DFT results

Crystal & Symmetry & Method & Shear modulus [GPa] & Young's modulus E [GPa] & expt. \\
\hline
In2TiSe5 & C2/m & r2SCAN & 18 & 46 & - \\
Rb3KLi2Fe2F12 & Pn-3m & r2SCAN & 25 & 63 & - \\
Ti$_{2}$NbB$_{6}$ & #166 & r2SCAN & 254 & 582 & - \\
Be$_{5}$GeAs$_{2}$Se$_{4}$ & #115 & r2SCAN+rVV10 & 57 & 139 & - \\
KCaWReO$_{8}$ & #82 & r2SCAN & 24 & 61 & - \\
ScHf3C4 & Pm-3m & PBEsol & 162 & 393 & - \\
SrWO$_{4}$ & #14 & r2SCAN & 23 & 61 & - \\
W5TeO18 & P-3 & r2SCAN+U & 93 & 189 & - \\
Cu$_{2}$BeSnTe$_{4}$ & #82 & r2SCAN+rVV10 & 28 & 71 & - \\
PbMo$_{4}$Re$_{2}$Se$_{8}$ & #2 & r2SCAN+rVV10 & 41 & 104 & - \\
pyrite-type PtN$_{2}$ & - & r2SCAN & 205 & 506 & - \\
TaNiB2 & Pnma & r2SCAN & 197 & 486 & - \\
TaC & #194 & r2SCAN & 224 & 550 & TaC (B1, Fm-3m): shear modulus 220 GPa (300 K); TaC (Fm-3m): Young's modulus 579 GPa \\
WZ GaAs & - & r2SCAN & 47 & 116 & GaAs (F-43m): Young's modulus 116 GPa; GaAs (phase not stated): shear modulus 46.6 GPa (isotropic average) \\
LiSrP & #194 & r2SCAN+rVV10 & 41 & 96 & - \\
Ni$_{3}$ZnSi$_{2}$ & #191 & r2SCAN & 92 & 233 & - \\
ReB$_{2}$S$_{4}$ & #2 & r2SCAN+rVV10 & 37 & 90 & - \\
YBeSi$_{2}$ & #63 & r2SCAN+rVV10 & 53 & 134 & - \\
Hf2Mo3Si & P63/mmc & r2SCAN & 71 & 189 & - \\
RbAsP2O7 & P-1 & r2SCAN & 15 & 36 & - \\
MgHgSn & #216 & r2SCAN+rVV10 & 8 & 23 & - \\
MgSc$_{2}$S$_{3}$ & #71 & r2SCAN+rVV10 & 61 & 151 & - \\
CsSbTeO$_{6}$ & #74 & r2SCAN & 90 & 220 & - \\
Hf$_{2}$CI$_{2}$ & #164 & r2SCAN+D4 & 32 & 79 & - \\
PtS$_{2}$ & #166 & r2SCAN+rVV10 & 26 & 67 & - \\
ScPtBi & #216 & r2SCAN & 48 & 126 & - \\
LiSi & I41/a & r2SCAN & 40.6 & 98 & - \\
Y$_{5}$Ge$_{3}$ & #193 & r2SCAN & 56 & 133 & - \\
Sn$_{4}$WO$_{11}$ & #2 & PBEsol & 79 & 202 & - \\
antiperovskite Ni$_{3}$InN & - & r2SCAN & 72 & 194 & - \\
SbOF & #14 & r2SCAN+rVV10 & 15 & 39 & - \\
Pd$_{2}$Te$_{3}$ & #167 & PBEsol & 17 & 49 & - \\